{"formula": "reaction chain-C6* → CCCCC* + C* on Al/Sc-terminated Al3Sc(111)", "case": "chain-C6: a chain of bare carbon atoms", "xc": "RPBE//rev-vdW-DF2", "remark": "not checked against measurements; an adsorbed atom has sunk below the surface", "reaction energy (each species adsorbed separately) [eV]": -0.18}
{"formula": "m-HfO2(-111), clean before modification, with 1.5 O nm⁻² converted to 2 Cl each", "case": "lateral cell area of 1.31 nm²", "xc": "r2SCAN+rVV10", "mean Bader charge before the modification (surface Hf bonded to 1 Cl of the added atoms) [e]": 2.69, "mean Bader charge after the modification (surface Hf bonded to 1 Cl of the added atoms) [e]": 2.69, "mean length of the intact back bonds to O before the modification (surface Hf bonded to 1 Cl of the added atoms) [Å]": 2.153, "mean length of the intact back bonds to O after the modification (surface Hf bonded to 1 Cl of the added atoms) [Å]": 2.141}